Simulation summary

crystal; symmetry; system; theory; remark; result
3C-SiC; F-43m; W on C's site, charge +4, W relaxed off the site, like an interstitial beside a vacancy, no free-carrier scattering; PBEsol (partly with r²SCAN force constants) + T-matrix and Boltzmann transport; "the same calculation in r2SCAN missed its lab check on dopants that give free carriers; the defect's scattering is probably a little low; may not be converged in the phonon mesh"; "lattice thermal conductivity at 300 K (1e17 defects/cm³) 475 W/(m K); lattice thermal conductivity at 300 K (1e18 defects/cm³) 427 W/(m K); lattice thermal conductivity at 300 K (1e19 defects/cm³) 267 W/(m K); lattice thermal conductivity at 300 K (1e20 defects/cm³) 92.1 W/(m K)"
indium gallium zinc oxide; R3m, No. 160; Nb_{In} defect, ordered cell, q = +2, no phonon-electron scattering, n_def = 1e20 cm⁻³, isotropic average; r²SCAN + T-matrix and Boltzmann transport; "this method missed its lab check on dopants that give free carriers; the change in the bonds probably reaches beyond the atoms calculated; the real, disordered material conducts heat much less well"; lattice thermal conductivity at 300 K (with only the defect's mass change) 24.5 W/(m K)
corundum (alumina); -; F_{O} defect, defect charge -1, off-center F resembling an interstitial next to a vacancy, scattering by free carriers excluded, 1e20 defects per cm³; PBEsol (partly with r²SCAN force constants) + T-matrix and Boltzmann transport; "the same calculation in r2SCAN missed its lab check on dopants that give free carriers; the defect's scattering is probably a little low"; "lattice thermal conductivity at 300 K (perpendicular to c) 24.3 W/(m K); lattice thermal conductivity at 300 K (along c) 24.6 W/(m K)"
C; Fd-3m; vacancy on C's site, charge +2, no free-carrier scattering, 1e20 defects/cm³; r²SCAN + T-matrix and Boltzmann transport; "this method missed its lab check on dopants that give free carriers; a lower structure may have been missed; this charge state may not be the stable one"; "lattice thermal conductivity at 300 K (free paths limited by boundaries to 20 nm) 57.9 W/(m K); lattice thermal conductivity at 300 K (free paths limited by boundaries to 100 nm) 143 W/(m K); lattice thermal conductivity at 300 K (free paths limited by boundaries to 1000 nm) 294 W/(m K)"
cubic boron arsenide; F4̄3m, No. 216; Alᵢ defect, q = +1, without phonon-carrier scattering; PBEsol (partly with r²SCAN force constants) + T-matrix and Boltzmann transport; "the same calculation in r2SCAN missed its lab check on dopants that give free carriers; rough, as its electronic state depends on the k-points; the force constants are rough"; "lattice thermal conductivity at 300 K (1e17 defects/cm³) 1220 W/(m K); lattice thermal conductivity at 300 K (1e18 defects/cm³) 968 W/(m K); lattice thermal conductivity at 300 K (1e19 defects/cm³) 399 W/(m K); lattice thermal conductivity at 300 K (1e20 defects/cm³) 127 W/(m K); lattice thermal conductivity at 300 K (1e21 defects/cm³) 54.9 W/(m K)"
zinc-blende AlAs; F-43m; Zr on Al's site, charge +1, no free-carrier scattering; r²SCAN + T-matrix and Boltzmann transport; "this method missed its lab check on dopants that give free carriers; the defect's scattering is probably a little low"; "lattice thermal conductivity at 300 K (1e17 defects/cm³) 99.9 W/(m K); lattice thermal conductivity at 300 K (1e18 defects/cm³) 95.2 W/(m K); lattice thermal conductivity at 300 K (1e19 defects/cm³) 71.6 W/(m K); lattice thermal conductivity at 300 K (1e20 defects/cm³) 32.9 W/(m K); lattice thermal conductivity at 300 K (1e21 defects/cm³) 11.6 W/(m K)"
wurtzite aluminum nitride; P6₃mc, No. 186; Re_{Al} defect, charge state +2, 2 unpaired electrons, free-carrier scattering neglected, defect concentration 1 × 10²⁰ cm⁻³, directionally averaged; r²SCAN + T-matrix and Boltzmann transport; "this method missed its lab check on dopants that give free carriers; the defect's scattering is probably a little low; leaves out scattering by the defect's spin or reorientation"; "lattice thermal conductivity at 300 K (free paths limited by boundaries to 20 nm) 27.2 W/(m K); lattice thermal conductivity at 300 K (free paths limited by boundaries to 100 nm) 52.2 W/(m K); lattice thermal conductivity at 300 K (free paths limited by boundaries to 1000 nm) 73.4 W/(m K)"
BN; F-43m; Fe on B's site, charge +1, no free-carrier scattering, 1e20 defects/cm³; HSE06 (partly with r²SCAN force constants) + T-matrix and Boltzmann transport; "the same calculation in r2SCAN missed its lab check on dopants that give free carriers; the defect's scattering is probably a little low; from a small supercell, whose images affect the defect strongly"; "lattice thermal conductivity at 300 K (free paths limited by boundaries to 20 nm) 58.4 W/(m K); lattice thermal conductivity at 300 K (free paths limited by boundaries to 100 nm) 143 W/(m K); lattice thermal conductivity at 300 K (free paths limited by boundaries to 1000 nm) 251 W/(m K)"